First-principles data

At the r2SCAN level, Ga7InN8 in Cm shows a r.m.s. amplitude of vibration of indium parallel to the a axis at 298 K of 0.064 angstrom, an RMS atomic displacement (In, b axis, 298 K) of 0.062 angstrom, an rms displacement of In along c at 298 K of 0.063 angstrom, a r.m.s. amplitude of vibration of gallium parallel to the a axis at 298 K of 0.060 angstrom, an RMS atomic displacement (Ga, b axis, 298 K) of 0.059 angstrom and an rms displacement of Ga along c at 298 K of 0.060 angstrom.

According to r2SCAN+rVV10, LiRbSe in P4/nmm has an rms displacement of Rb along c at 298 K of 0.142 angstrom, an rms displacement of Rb perpendicular to c at 298 K of 0.136 angstrom, an rms displacement of Li along c at 298 K of 0.142 angstrom, an rms displacement of Li perpendicular to c at 298 K of 0.142 angstrom, an rms displacement of Se along c at 298 K of 0.125 angstrom and an rms displacement of Se perpendicular to c at 298 K of 0.111 angstrom.

At the r2SCAN+U level, Co2CaBaF8 in P-1 shows a r.m.s. amplitude of vibration of barium parallel to the a axis at 298 K of 0.094 angstrom, an RMS atomic displacement (Ba, b axis, 298 K) of 0.135 angstrom, an rms displacement of Ba along c at 298 K of 0.102 angstrom, a r.m.s. amplitude of vibration of calcium parallel to the a axis at 298 K of 0.097 angstrom, an RMS atomic displacement (Ca, b axis, 298 K) of 0.094 angstrom and an rms displacement of Ca along c at 298 K of 0.094 angstrom.

At the r2SCAN+U level, FeEuTeO6 in P-31c shows an rms displacement of Eu along c at 298 K of 0.066 angstrom, an rms displacement of Eu perpendicular to c at 298 K of 0.078 angstrom, an rms displacement of Fe along c at 298 K of 0.087 angstrom, an rms displacement of Fe perpendicular to c at 298 K of 0.063 angstrom, an rms displacement of Te along c at 298 K of 0.067 angstrom and an rms displacement of Te perpendicular to c at 298 K of 0.057 angstrom.

According to r2SCAN, BaTi2O5 in Pnma has a r.m.s. amplitude of vibration of barium parallel to the a axis at 298 K of 0.099 angstrom, an RMS atomic displacement (Ba, b axis, 298 K) of 0.072 angstrom, an rms displacement of Ba along c at 298 K of 0.092 angstrom, a r.m.s. amplitude of vibration of titanium parallel to the a axis at 298 K of 0.072 angstrom, an RMS atomic displacement (Ti, b axis, 298 K) of 0.065 angstrom and an rms displacement of Ti along c at 298 K of 0.063 angstrom.

According to r2SCAN+rVV10, GaCdSbSe in R3m has an rms displacement of Cd along c at 298 K of 0.124 angstrom, an rms displacement of Cd perpendicular to c at 298 K of 0.143 angstrom, an rms displacement of Ga along c at 298 K of 0.117 angstrom, an rms displacement of Ga perpendicular to c at 298 K of 0.110 angstrom, an rms displacement of Sb along c at 298 K of 0.108 angstrom and an rms displacement of Sb perpendicular to c at 298 K of 0.104 angstrom.

At the r2SCAN level, Nd4Si2O7Se3 in I41/amd shows an rms displacement of Se along c at 298 K of 0.096 angstrom and an rms displacement of Se perpendicular to c at 298 K of 0.098 angstrom.

At the r2SCAN level, Sn2Mg3CuS8 in Imm2 shows a r.m.s. amplitude of vibration of copper parallel to the a axis at 298 K of 0.125 angstrom, an RMS atomic displacement (Cu, b axis, 298 K) of 0.105 angstrom, an rms displacement of Cu along c at 298 K of 0.109 angstrom, a r.m.s. amplitude of vibration of magnesium parallel to the a axis at 298 K of 0.110 angstrom, an RMS atomic displacement (Mg, b axis, 298 K) of 0.108 angstrom and an rms displacement of Mg along c at 298 K of 0.106 angstrom.

According to r2SCAN, IrCa4O6 in R-3c has an rms displacement of Ca along c at 298 K of 0.075 angstrom, an rms displacement of Ca perpendicular to c at 298 K of 0.085 angstrom, an rms displacement of Ir along c at 298 K of 0.051 angstrom, an rms displacement of Ir perpendicular to c at 298 K of 0.061 angstrom, an rms displacement of O along c at 298 K of 0.077 angstrom and an rms displacement of O perpendicular to c at 298 K of 0.093 angstrom.

At the r2SCAN+U level, Pd3Mn2O8 in C2/m shows a r.m.s. amplitude of vibration of oxygen parallel to the a axis at 298 K of 0.087 angstrom, an RMS atomic displacement (O, b axis, 298 K) of 0.078 angstrom and an rms displacement of O along c at 298 K of 0.086 angstrom.

At the r2SCAN level, double perovskite OsLa2LiO6 shows a r.m.s. amplitude of vibration of lithium parallel to the a axis at 298 K of 0.121 angstrom, an RMS atomic displacement (Li, b axis, 298 K) of 0.124 angstrom, an rms displacement of Li along c at 298 K of 0.113 angstrom, a r.m.s. amplitude of vibration of lanthanum parallel to the a axis at 298 K of 0.079 angstrom, an RMS atomic displacement (La, b axis, 298 K) of 0.082 angstrom and an rms displacement of La along c at 298 K of 0.075 angstrom.

According to r2SCAN, FeB-type YNi in Pnma has a r.m.s. amplitude of vibration of yttrium parallel to the a axis at 298 K of 0.100 angstrom, an RMS atomic displacement (Y, b axis, 298 K) of 0.105 angstrom, an rms displacement of Y along c at 298 K of 0.095 angstrom, a r.m.s. amplitude of vibration of nickel parallel to the a axis at 298 K of 0.109 angstrom, an RMS atomic displacement (Ni, b axis, 298 K) of 0.109 angstrom and an rms displacement of Ni along c at 298 K of 0.112 angstrom.

At the r2SCAN+rVV10 level, InRb3S3 in C2/m shows a r.m.s. amplitude of vibration of rubidium parallel to the a axis at 298 K of 0.162 angstrom, an RMS atomic displacement (Rb, b axis, 298 K) of 0.196 angstrom, an rms displacement of Rb along c at 298 K of 0.163 angstrom, a r.m.s. amplitude of vibration of indium parallel to the a axis at 298 K of 0.123 angstrom, an RMS atomic displacement (In, b axis, 298 K) of 0.140 angstrom and an rms displacement of In along c at 298 K of 0.135 angstrom.

At the r2SCAN+rVV10 level, rubidium calcium tribromide in Pnma shows a r.m.s. amplitude of vibration of rubidium parallel to the a axis at 298 K of 0.184 angstrom, an RMS atomic displacement (Rb, b axis, 298 K) of 0.185 angstrom, an rms displacement of Rb along c at 298 K of 0.209 angstrom, a r.m.s. amplitude of vibration of calcium parallel to the a axis at 298 K of 0.125 angstrom, an RMS atomic displacement (Ca, b axis, 298 K) of 0.129 angstrom and an rms displacement of Ca along c at 298 K of 0.136 angstrom.

At the r2SCAN level, CaMg2Rh in Pnma shows a r.m.s. amplitude of vibration of rhodium parallel to the a axis at 298 K of 0.095 angstrom, an RMS atomic displacement (Rh, b axis, 298 K) of 0.102 angstrom and an rms displacement of Rh along c at 298 K of 0.108 angstrom.

At the r2SCAN level, Ba3Zn3TeO14P2 in P321 shows an rms displacement of Te along c at 298 K of 0.067 angstrom, an rms displacement of Te perpendicular to c at 298 K of 0.084 angstrom, an rms displacement of O along c at 298 K of 0.102 angstrom and an rms displacement of O perpendicular to c at 298 K of 0.113 angstrom.